Simulation summary

DLPNO-CCSD(T)/CBS//B3LYP-D4 plus ωB97M-V/SMD solvation gives the aqueous cleavage of the Si-F bond of Si(OH)3-F by OH⁻ (3 further explicit waters, etchant at 1 mol/L, associative path) (remark: this method missed its lab check) a free energy of the pre-reaction complex with respect to the isolated reactants at 25 °C of -24.6 kJ/mol, a ΔG(separated reactants → TS1) for Si-O formation with 2 H transfers at 25 °C of 28.5 kJ/mol, a relative Gibbs energy of the intermediate adduct (25 °C, separated reactants taken as zero) of -20.6 kJ/mol, a G_rel(TS2) at 25 °C (Si–F bond rupture, isolated reactants = 0) of -8.9 kJ/mol and a Gibbs free energy of the product complex relative to the separated reactants at 25 °C of -36.2 kJ/mol. r2SCAN-D4/SMD//B3LYP-D4 predicts that the Si(NH2)2(OH)-NHSiH3 + H2O reaction in aqueous solution (H2PO4⁻-assisted Si–N cleavage, silicon nitride cluster model) (3 further explicit waters, etchant at 1 mol/L, associative path) (remark: this method missed its lab check) has a free energy of the pre-reaction complex with respect to the isolated reactants at 25 °C of -4.7 kJ/mol, a Gibbs energy of activation Δ‡G for TS1 measured from the isolated reactants (formation of the Si-O bond, 25 °C) of 19.3 kJ/mol, a Gibbs energy change from the separated reactants to the first intermediate (adduct) at 25 °C of -36.0 kJ/mol, a G(TS2, 2 H transfers) − G(separated reactants) at 25 °C of -11.9 kJ/mol, a ΔG(separated reactants → adduct Int2) at 25 °C of -43.6 kJ/mol and a Gibbs free energy of TS3 (Si-O bond formation) relative to the separated reactants at 25 °C of -0.1 kJ/mol. LC-ωPBE-D3(BJ)/SMD//B3LYP-D4 gives the aqueous cleavage of the Hf-O bond of Hf(OH)3-OTi(OH)3 (a cluster model of doped or mixed HfO2) by H3PO4 (3 further explicit waters, etchant at 1 mol/L, a path on which the metal first binds the new group) (remark: this method missed its lab check; includes the metal's uptake of water; the metal may hold too few waters; forms with a further bridge, which can be much lower, were left out) a free energy of the pre-reaction complex with respect to the isolated reactants at 25 °C of -79.5 kJ/mol, a Gibbs energy of activation Δ‡G for TS1 measured from the isolated reactants (formation of the Hf-O bond, 25 °C) of -30.0 kJ/mol, a ΔG(INT1) at 25 °C relative to separated reactants (scissile bond intact, incoming non-water ligand coordinated to the metal) of -106.9 kJ/mol, a G(TS2, 2 H transfers) − G(separated reactants) at 25 °C of -53.7 kJ/mol, a relative free energy of the bond-intact second intermediate bearing a new non-aqua ligand on the metal (25 °C, sum of isolated reactants set to zero) of -88.1 kJ/mol and a Gibbs free energy of TS3 (Hf-O bond cleavage) relative to the separated reactants at 25 °C of -25.8 kJ/mol. PBE0-D3(BJ)/SMD//B3LYP-D4 gives the aqueous cleavage of the Si-O bond of Si(OSiH3)2(OH)-OSiH3 (a cluster model of SiO2) by OH⁻ with N(CH3)4⁺ (3 further explicit waters, etchant at 1 mol/L, its parts already together, associative path) (remark: this method missed its lab check) a free energy of the pre-reaction complex with respect to the isolated reactants at 25 °C of -26.0 kJ/mol, a relative Gibbs energy of TS1 (Si-O bond forming and H transfer, 25 °C, separated reactants taken as zero) of 43.0 kJ/mol, a relative Gibbs energy of the intermediate adduct (25 °C, separated reactants taken as zero) of -1.0 kJ/mol, a G_rel(TS2) at 25 °C (Si–O bond rupture, isolated reactants = 0) of 20.7 kJ/mol and a Gibbs free energy of the product complex relative to the separated reactants at 25 °C of -21.4 kJ/mol. r2SCAN-D4/SMD//B3LYP-D4 gives the aqueous cleavage of the Sn-O bond of Sn(OH)3-OSi(OH)3 (a cluster model of a silicate of Sn) by acid hydrolysis with H3O⁺ (3 further explicit waters, etchant at 1 mol/L, hydrolysis) (remark: this method missed its lab check; includes the metal's uptake of water; the metal may hold too few waters; forms with a further bridge, which can be much lower, were left out) a free energy of the pre-reaction complex with respect to the isolated reactants at 25 °C of -46.4 kJ/mol, a ΔG‡ (Sn–O cleavage, 25 °C, vs. separated reactants) of -1.5 kJ/mol and a Gibbs free energy of the product complex relative to the separated reactants at 25 °C of -17.3 kJ/mol. ωB97M-V/SMD//B3LYP-D4 predicts that the etch reaction of Si(SiH3)F2-SiH3 with NH4⁺/F⁻ (silicon cluster model, Si-Si bond breaking, aqueous) (3 further explicit waters, etchant at 1 mol/L, its parts already together, associative path) (remark: this method missed its lab check) has a free energy of the pre-reaction complex with respect to the isolated reactants at 25 °C of 22.5 kJ/mol, a Gibbs energy change from the separated reactants to the first intermediate (adduct) at 25 °C of -13.8 kJ/mol, a Gibbs energy of the second transition state relative to the separated reactants (Si-O forms and Si-Si breaks, 25 °C) of 47.7 kJ/mol, a ΔG(IM2) relative to isolated reactants (bond cleaved, new group on central atom, T = 25 °C) of 41.3 kJ/mol and a Gibbs free energy of the product complex relative to the separated reactants at 25 °C of -133.2 kJ/mol. PBE0-D3(BJ)/SMD//B3LYP-D4 predicts that the aqueous oxidation of the Si-H bond of Si(OSiH3)3-H (a cluster model of silicon's native oxide) by H2O2 with F⁻ (3 further explicit waters, etchant at 1 mol/L, its parts already together, multistep oxidation) (remark: this method missed its lab check) has a free energy of the pre-reaction complex with respect to the isolated reactants at 25 °C of 33.4 kJ/mol, a relative Gibbs energy of TS1 (Si-O bond forming and H transfer, 25 °C, separated reactants taken as zero) of 59.2 kJ/mol, a relative Gibbs energy of the intermediate adduct (25 °C, separated reactants taken as zero) of 51.5 kJ/mol, a Gibbs energy of the second transition state relative to the separated reactants (H-O forms, Si-H breaks, O-O breaks and 2 H transfers, 25 °C) of 89.3 kJ/mol and a Gibbs free energy of the product complex relative to the separated reactants at 25 °C of -423.4 kJ/mol. PBE0-D3(BJ)/SMD//B3LYP-D4 gives aqueous acid attack by H3O⁺ on cluster-modeled low-k organosilicate (SiF3-CH3) with hydrolytic Si-C bond rupture (no further explicit waters, etchant at 1 mol/L, direct path with no adduct) (remark: this method missed its lab check; with so few waters the separated reactants lie too high, so the etchant seems too reactive) a free energy of the pre-reaction complex with respect to the isolated reactants at 25 °C of 24.2 kJ/mol, a Gibbs energy of the transition state relative to the separated reactants (Si-O forms, Si-C breaks and H transfer, 25 °C) of 183.7 kJ/mol and a Gibbs free energy of the product complex relative to the separated reactants at 25 °C of 49.6 kJ/mol. LC-ωPBE-D3(BJ)/SMD//B3LYP-D4 predicts that the Si–O bond-breaking reaction of the SiO2 model cluster Si(OSiH3)3-OH with HO2⁻ (O–O bond retained) in water (3 further explicit waters, etchant at 1 mol/L, associative path) (remark: this method missed its lab check) has a free energy of the pre-reaction complex with respect to the isolated reactants at 25 °C of -16.0 kJ/mol, a Gibbs energy of activation Δ‡G for TS1 measured from the isolated reactants (formation of the Si-O bond, 25 °C) of 29.8 kJ/mol, a relative Gibbs energy of the intermediate adduct (25 °C, separated reactants taken as zero) of 7.4 kJ/mol, a ΔG(TS2, Si–O cleavage + H transfer) vs. separated reactants at 25 °C of 61.0 kJ/mol and a Gibbs free energy of the product complex relative to the separated reactants at 25 °C of 5.7 kJ/mol. LC-ωPBE-D3(BJ)/SMD//B3LYP-D4 predicts that aqueous Si-O bond rupture in the Si(NH2)2(OH)-OSiH3 cluster model of Si oxynitride with HF2⁻ as the etching species (3 further explicit waters, etchant at 1 mol/L, associative path) (remark: this method missed its lab check) has a free energy of the pre-reaction complex with respect to the isolated reactants at 25 °C of 17.1 kJ/mol, a Gibbs energy of activation Δ‡G for TS1 measured from the isolated reactants (formation of the Si-F bond, 25 °C) of 37.9 kJ/mol, a Gibbs energy change from the separated reactants to the first intermediate (adduct) at 25 °C of -28.8 kJ/mol, a Gibbs energy at 25 °C of the second transition state, where the silicon–oxygen bond forms, referenced to infinitely separated reactants of 46.2 kJ/mol, a ΔG(separated reactants → adduct Int2) at 25 °C of 27.1 kJ/mol and a G_rel of the 3rd TS (2 H transfers, T = 25 °C, separated reactants as reference) of 26.8 kJ/mol. ωB97M-V/SMD//B3LYP-D4 predicts that the wet-etch step in which aqueous HF2⁻ and NH4⁺ together break the Si-O bond of the SiO2 model Si(OSiH3)(OH)2-OSiH3 (3 further explicit waters, etchant at 1 mol/L, its parts already together, associative path) (remark: this method missed its lab check) has a free energy of the pre-reaction complex with respect to the isolated reactants at 25 °C of 16.4 kJ/mol, a Gibbs energy of activation Δ‡G for TS1 measured from the isolated reactants (formation of the Si-F bond, 25 °C) of 54.7 kJ/mol, a Gibbs energy change from the separated reactants to the first intermediate (adduct) at 25 °C of 32.2 kJ/mol, a ΔG(separated reactants → adduct Int2) at 25 °C of 37.0 kJ/mol and a Gibbs free energy of the product complex relative to the separated reactants at 25 °C of 20.3 kJ/mol. DLPNO-CCSD(T)/CBS//B3LYP-D4 plus ωB97M-V/SMD solvation predicts that the reaction of the F⁻ anion with the silicon nitride model compound Si(NHSiH3)2(OH)-NHSiH3 to break the Si–N bond under aqueous conditions (3 further explicit waters, etchant at 1 mol/L, associative path) (remark: this method missed its lab check) has a free energy of the pre-reaction complex with respect to the isolated reactants at 25 °C of 29.7 kJ/mol, a Gibbs energy of activation Δ‡G for TS1 measured from the isolated reactants (formation of the Si-F bond, 25 °C) of 53.2 kJ/mol, a Gibbs energy change from the separated reactants to the first intermediate (adduct) at 25 °C of 29.5 kJ/mol, a ΔG(separated reactants → adduct Int2) at 25 °C of 70.6 kJ/mol and a Gibbs free energy of the product complex relative to the separated reactants at 25 °C of 5.2 kJ/mol. ωB97M-V/C-PCM//B3LYP-D4 predicts that the breaking of the Ge-Si bond in a cluster model of SiGe, Ge(SiH3)(OH)2-SiH3, on reaction with NH3 in the aqueous phase (3 further explicit waters, etchant at 1 mol/L, direct path with no adduct) (remark: this method missed its lab check) has a free energy of the pre-reaction complex with respect to the isolated reactants at 25 °C of 15.1 kJ/mol, a relative free energy of the post-cleavage intermediate carrying a new group on its center (25 °C, sum of isolated reactants set to zero) of 140.0 kJ/mol, a TS2 free energy referenced to the free reactants (H-transfer step, T = 25 °C) of 141.5 kJ/mol and a Gibbs free energy of the product complex relative to the separated reactants at 25 °C of 18.3 kJ/mol. ωB97M-V/C-PCM//B3LYP-D4 gives the scission of the Si-N bond of Si(NH2)(OH)2-NH2 (a Si3N4 model cluster) by HF2⁻ in aqueous solution (3 further explicit waters, etchant at 1 mol/L, associative path) (remark: this method missed its lab check) a free energy of the pre-reaction complex with respect to the isolated reactants at 25 °C of 11.7 kJ/mol, a Gibbs energy of activation Δ‡G for TS1 measured from the isolated reactants (formation of the Si-F bond, 25 °C) of 52.4 kJ/mol, a Gibbs energy change from the separated reactants to the first intermediate (adduct) at 25 °C of -20.6 kJ/mol, a ΔG(separated reactants → adduct Int2) at 25 °C of -23.3 kJ/mol, a G_rel(TS2) at 25 °C (Si–N bond rupture, isolated reactants = 0) of -14.1 kJ/mol and a Gibbs free energy of the product complex relative to the separated reactants at 25 °C of -52.5 kJ/mol. DLPNO-CCSD(T)/CBS//B3LYP-D4 plus ωB97M-V/SMD solvation predicts that the breaking of the Ge-Si bond in a cluster model of SiGe, Ge(SiH3)(OH)2-SiH3, on reaction with F⁻ in the aqueous phase (2 further explicit waters, etchant at 1 mol/L, associative path) (remark: this method missed its lab check) has a free energy of the pre-reaction complex with respect to the isolated reactants at 25 °C of 8.9 kJ/mol, a Gibbs energy of activation Δ‡G for TS1 measured from the isolated reactants (formation of the Ge-F bond, 25 °C) of 36.3 kJ/mol, a Gibbs energy change from the separated reactants to the first intermediate (adduct) at 25 °C of 33.1 kJ/mol, a G_rel(TS2) at 25 °C (Ge–Si bond rupture, isolated reactants = 0) of 115.0 kJ/mol, a ΔG(IM2) relative to isolated reactants (bond cleaved, new group on central atom, T = 25 °C) of 107.9 kJ/mol and a Gibbs free energy of TS3 (H transfer) relative to the separated reactants at 25 °C of 114.3 kJ/mol. LC-ωPBE-D3(BJ)/SMD//B3LYP-D4 gives the wet-etch step in which aqueous H3O⁺ hydrolyzes the Si-C bond of a Si(CH2SiH3)(OH)2-CH2SiH3 cluster representing SiC or SiCO (3 further explicit waters, etchant at 1 mol/L, direct path with no adduct) (remark: this method missed its lab check; probably too high, as the hydronium must stay beside the bond) a free energy of the pre-reaction complex with respect to the isolated reactants at 25 °C of 29.3 kJ/mol, a G(TS1) − G(separated reactants) for H transfer at 25 °C of 160.7 kJ/mol, a ΔG(INT) vs. separated reactants (bond intact, 25 °C) of 138.0 kJ/mol and a Gibbs free energy of the product complex relative to the separated reactants at 25 °C of -36.7 kJ/mol.